Within LDA, zinc-blende GaP (space group F-43m) (-2% biaxial strain in the (110) plane) is found to have a lowest optical phonon at the zone centre (negative if imaginary) of 375.6 cm⁻¹.